| Formula | Space group | System | Functional | Remark | Result |
|---|---|---|---|---|---|
| YRu₂Ge₂ | No. 139 | gap: HSE06 | an index that was given by hand | with an index that was given by hand | mask's difference in best focus between two pitches 5.2 nm; thickness for an optical density of 3 at 193 nm 43 nm; contrast of the mask's dense lines 94.9 %; film's refractive index n at 193 nm 2.22; film's extinction coefficient k at 193 nm 2.43 |
| ScW2B6 | R-3m | gap: HSE06 | an index that was given by hand | with an index that was given by hand | mask's difference in best focus between two pitches 6.9 nm; thickness for an optical density of 3 at 193 nm 57 nm; contrast of the mask's dense lines 98.9 %; film's refractive index n at 193 nm 2.60; film's extinction coefficient k at 193 nm 1.81 |
| HgIn₄P₅ | No. 82 | gap: HSE06 | an index that was given by hand | with an index that was given by hand | mask's difference in best focus between two pitches 15.3 nm; thickness for an optical density of 3 at 193 nm 46 nm; contrast of the mask's dense lines 91.8 %; film's refractive index n at 193 nm 0.79; film's extinction coefficient k at 193 nm 2.47 |
| ReRuOsB₆ | No. 40 | gap: HSE06 | Meep, on r²SCAN | - | mask's difference in best focus between two pitches 5.3 nm; contrast of the mask's dense lines 95.3 % |